Calculations on a (11-20) film of Li (about 8 Å thick, with Ag for the outermost Li) with PBE yield an electronic density of states near the Fermi level (within about 0.2 eV) of 0.318 states/eV per atom.
Calculations on Sc3In2GaN6 (space group C2/m) with PBEsol (remark: doubtful) yield an effective mass of electrons of 0.63 m_e.
With r2SCAN+D3(BJ), we obtain for a silicon dopant on a gallium site (Si_Ga) in GaBP2 (space group R3m) (1-in-7 replacement) (remark: doubtful) a substitution energy of 0.7 eV.
With PBEsol, we obtain for BaSeS(010) surface (space group Cc) (7.2 Å thick) an ionization potential of 3.7 eV.
With LDA, we obtain for tetragonal HgCu2I4(101) surface (16.7 Å thick) (remark: doubtful: it includes the strain energy of another functional's geometry) a γ_surf of 0.2 J/m^2.
With PBE, we obtain for IrRhZnGe (space group F-43m) a lowest zone-centre optic mode frequency (negative when imaginary) of 141.7 cm^-1.
Calculations on ZrSc2CaO6(010) surface (space group P2_1/c) (10.3 Å thick) with PBEsol yield a γ_surf of 0.6 J/m^2.
Calculations on P substituting for C (site 1 of 3) in a sheet of PbSi3C3Sn (16.7% P) with r2SCAN (remark: doubtful) yield an electronic density of states near the Fermi level (within about 0.4 eV) of 0.100 states/eV per atom.
Calculations on a thin film exposing the (11-20) face of AlGaPSb (approximately 8 Å thick, indexed in the ordered unit cell, with Bi on the outermost Sb sites) with PBE yield an electron affinity of 3.7 eV.
With PET-MAD-S 1.6 (machine-learned potential), we obtain for a neutral arsenic-on-mercury antisite defect (As_Hg) in Zn4HgAs3 (space group P4/mmm) (32 atoms per supercell, pure elements as reference) a formation energy of 1.7 eV.
With HSE06@PBE, we obtain for ZnTe(110) surface (13.1 Å thick) a computed E_gap of 2.4 eV. Experimentally, bulk ZnTe (zinc blende, F-43m) has a band gap of 2.25 eV.
Calculations on a neutral missing silver atom (v_Ag) in beta-MgAgSb (24 atoms per supercell, pure elements as reference) with PBE (remark: doubtful) yield a formation energy of 0.2 eV.
With r2SCAN, we obtain for Mg substituting for Ga (site 1 of 6) in Ga6N3P2As (space group P3m1) (5.56% Mg) a cell length a of 3.524 angstrom, a c-axis lattice parameter of 17.83 angstrom, a mean dopant–neighbour distance over the 4 closest atoms of 2.383 angstrom and a relative change in volume per atom of 0.148 %.
Calculations on Ta substituting for Nb in NbWCN (space group P3m1) (25% Ta) with rev-vdW-DF2 yield an electronic density of states near the Fermi level (within about 0.4 eV) of 0.245 states/eV per atom.
Calculations on HfSe2(001) surface (space group P2_1/c) (12.9 Å thick) with PBE yield a computed E_gap of 1.0 eV. Experimentally, bulk HfSe2 (phase not stated) has a band gap of 1.13 eV (indirect, bulk).
With r2SCAN+SOC, we obtain for Sn4Cu(110) surface (space group Ccce) (11.1 Å thick) (remark: doubtful: it includes the strain energy of another functional's geometry) a γ_surf of 0.4 J/m^2.
With WC, we obtain for Cu5Ni2(100) surface (space group C2/m) (8.2 Å thick) (remark: doubtful: it includes the strain energy of another functional's geometry) a γ_surf of 2.1 J/m^2.
With PBEsol, we obtain for InSc5N6(100) surface (space group C2/m) (14.3 Å thick) a γ_surf of 2.9 J/m^2.
Calculations on a gallium dopant on a germanium site (Ga_Ge) (site 1 of 2) in GeSe2 (space group Fdd2) (1-in-12 replacement) with revTPSS (remark: doubtful: it includes the strain energy of another functional's geometry) yield a substitution energy of 0.0 eV.
With SevenNet-l3i5 (machine-learned potential), we obtain for Nb3GaAl2N8 (space group Pm) an E_f of -0.8 eV per atom.
With PBE, we obtain for Ga5N2P2As (space group R3m) an electronic density of states near the Fermi level (within about 0.4 eV) of 0.070 states/eV per atom.
Calculations on a neutral missing oxygen atom (v_O) (site 1 of 6) in γ-WO3 (32-atom supercell) with PBEsol (remark: doubtful: the moment doesn't fit the electron count, so bands are partly filled on this k-mesh) yield a total spin moment per cell of 0.526 μB and a max. atomic spin moment ms of 0.124 μB.
With rSCAN, we obtain for hcp Au(0001) surface (space group P6_3/mmc) (12.0 Å thick) a WF of 5.3 eV. Experiment gives Au (Fm-3m) a work function of 5.1 eV (approximate).
Calculations on B1 InSe with PBEsol yield a cell length a of 5.804 angstrom, a ρ_calc of 6.582 g/cm^3, an average nearest-neighbour interatomic distance of 2.902 angstrom and a mean interatomic distance between selenium and its 6 nearest neighbouring atoms of 2.902 angstrom. Experimentally, InSe (phase not stated) has a density of 5.55 g/cm³.
Calculations on a chromium dopant on a vanadium site (Cr_V) in VTiSi4 (space group P2_1/m) (1-in-4 replacement) with r2SCAN yield a substitution energy of 1.3 eV.
With PBEsol, we obtain for MgCd2ZnS4 (space group Amm2) a harmonic mean of the directional hole effective masses of 0.506 m_e.
Calculations on a titanium dopant on a scandium site (Ti_Sc) (site 2 of 2) in In2Sc2YN5 (space group I4mm) (25% Ti doping) with vdW-DF-C09 yield a computed largest Eg near the Fermi energy of 0.573 eV and a computed energy of the lowest unoccupied state relative to the highest occupied state of 0.000 eV.
With PBE, we obtain for a neutral missing oxygen atom (v_O) (site 2 of 2) in Al2O3 (space group Pbcn) (40-atom supercell) an average displacement of first-nearest-neighbor atoms away from the defect site of -0.061 angstrom and a largest atomic shift in the host crystal of 0.157 angstrom.
Calculations on MgO(001) surface (17.0 Å thick) with HSE06+D3(BJ) yield a computed E_gap of 5.0 eV. As measured, bulk MgO (rock-salt, Fm-3m) has a band gap of 7.8 eV (approximate).
Calculations on In2AlPAs2 (space group Cm) with RPBE yield a computed E_gap of 0.9 eV.
Calculations on In3Al5P2As2Sb4 (space group Cm) with PBEsol yield a ρ_calc of 4.529 g/cm^3, an average nearest-neighbour interatomic distance of 2.518 angstrom, a cell length a of 13.99 angstrom, a cell length b of 8.415 angstrom, a c-axis lattice parameter of 10.13 angstrom and a β angle of the conventional unit cell of 133.6 deg.
Calculations on orthorhombic-II HfO2 with HSE06@PBE yield a computed E_gap of 5.2 eV. As measured, HfO2 (amorphous) has a band gap of 5.7 eV (electron energy loss spectroscopy).